Computed values

Compound & Symmetry & System & Theory & Remark & Result & measured \\
\hline
PdSnF$_{6}$ & R$\bar{3}$ & -0.75% biaxial strain in the (0001) plane & DFT-r2SCAN & - & c lattice constant 14.64 Å; mass density 4.861 g/cm^3; mean distance to the closest neighbouring atom 2.003 Å; min. Pd–1NN distance 2.149 Å; maximum first-shell Pd–neighbour separation r$_{max}$ 2.149 Å; ε$_{zz}$ (z normal to the (0001) plane) 0.464 % & unstrained PdSnF6 (LiSbF6 type, R-3): c = 14.64 Å \\
NbMnFe & Imma & - & DFT-PBEsol & - & elastic-constant Debye temperature T$_{D}$ 502.5 K & - \\
CaAu$_{3}$Si & I4mm & - & PET-OMat-S (machine-learned potential) & - & formation energy from the elements -0.53 eV atom⁻¹ & - \\
V$_{5}$Ru & Cmmm & +1.5% biaxial strain in the (100) plane, other dimensions held & DFT-PBEsol & without LO-TO splitting & highest optical phonon frequency at Γ 290 cm-1 & - \\
PtCuGa$_{4}$ & P4/mmm & - & DFT-PBEsol & - & formation energy from the elements -0.35 eV atom⁻¹ & - \\
Ba4Mg3ZnGe4 & I-42m & - & DFT-PBEsol & - & V/N 27.1 Å³ per atom & - \\
Zr4RhCu & Cmmm & - & r2SCAN+SOC & - & formation energy from the elements -0.37 eV atom⁻¹ & - \\
ZrTiNi2Ge4 & P4mm & at 15 GPa & r2SCAN+rVV10 & - & N(E) within ~0.2 eV of E$_{F}$ 0.615 states/eV per atom & - \\